[r2SCAN meta-GGA] FeCo₃ [I4/mmm]: V/N = 11.1 Å³ per atom